Calculated properties

Be7Co2Ga3Pt8 (Pmmm, no. 47) was studied in DFT (r2SCAN), where its formation energy equals -0.6 eV per atom.
Ba2Sc2Te5 (Immm) was studied in DFT (r2SCAN), where its formation energy equals -1.7 eV per atom.
Within r2SCAN+U+rVV10, BiCoGeO5 (C2/c, no. 15) is found to have a formation energy of -1.5 eV per atom.
Cu5InTe4 (P1, no. 1) was studied in r2SCAN+rVV10, where its formation energy equals -0.1 eV per atom.
Al2PtSc (P4/mmm, no. 123) was studied in DFT (r2SCAN), where its formation energy equals -0.8 eV per atom.
Within DFT-PBEsol, Ni4Pd13Sn3 (P4/mmm, no. 123) is found to have a formation energy of -0.3 eV per atom.
Within DFT (r2SCAN), AlCuN (I-42d, no. 122) is found to have a formation energy of -0.2 eV per atom.
Within r2SCAN+rVV10, Cd3Mg2S5 (Cmc21, no. 36) is found to have a formation energy of -1.1 eV per atom.